Simulation summary

compound	symmetry	theory	result	measured
hexagonal CaB₂O₄ (calcium metaborate)	P6/mcc, No. 192	DFT (r2SCAN)	crystal density 1.12 g/cm^3; formation energy ΔEcp relative to the most competing phases 195 meV per atom; cohesive energy of the solid 6.43 eV/atom	CaB2O4 (calciborite, Pccn): density 2.885 g/cm³ (X-ray density)
rhombohedral TiVO₃	R3̄, No. 148	r2SCAN+U	crystal density 4.65 g/cm^3; formation energy ΔEcp relative to the most competing phases -29 meV per atom	-
InGaAl2Sb4	P-42m	r2SCAN+rVV10	crystal density 4.97 g/cm^3; formation energy ΔEcp relative to the most competing phases 11 meV per atom; cohesive energy of the solid 3.25 eV/atom	-
rhombohedral ordered PdTe₀.₂₅Se₀.₇₅	R3m, No. 160	rev-vdW-DF2	crystal density 7.86 g/cm^3; formation energy ΔEcp relative to the most competing phases 120 meV per atom; DOS at the Fermi level 0.59 per eV per atom	-